Calculated properties

A neutral missing arsenic atom (site 3 of 4) in Ga2AlPAs2 (space group #156) (supercell of 48 atoms) was studied in r²SCAN (remark: doubtful: the moment doesn't fit the electron count, so bands are partly filled on this k-mesh), where its computed E_LUMO − E_HOMO equals 0.000 eV.
Within GGA-PBEsol, Ga4AlAs5 (space group #8) is found to have a cell volume per atom of 23.0 Å³ per atom.